Calculated properties

formula; system; functional; remark; result
amorphous In-Zn-O with In:Zn = 1:2; "H atom (neighbours Zn at 1.66 Å (which has 3 O), In at 2.18 Å (5 O); nearest O at 2.35 and 2.47 Å) with the most spin in its sphere at interstitial H (charge 0; as H on metal; nearest metals Zn at 1.7 Å, In at 2.2 Å, Zn at 2.3 Å, Zn at 2.7 Å and In at 3.2 Å)"; LAK on r2SCAN geometries; "a learned potential made the glass; the structure isn't a minimum in HSE06; this form is never the stable one in HSE06"; "isotropic part of the ¹H hyperfine tensor 745 MHz; principal value of A(¹H) with the smallest magnitude 743 MHz; ¹H HFCC (intermediate-magnitude principal component) 744 MHz; ¹H HFCC (largest-magnitude principal component) 747 MHz"
reaction Ti(N(CH3)2)3(NH2)(Cp)* → Ti(N(CH3)2)2(NH2)(Cp)* + N(CH3)2* on N/Ti-terminated TiN(100); -; rev-vdW-DF2; this method missed its lab check; reaction barrier measured from the adsorbed reactant 0.55 eV